1. SmGd2AlN in P4/mmm: GGA-PBEsol formation enthalpy -0.88 eV per atom
2. Mo4GaTe4Se4 in F-43m, +1.5% biaxial strain parallel to (001): HSE06 hybrid DFT largest atomic spin magnetic moment 0.246 μB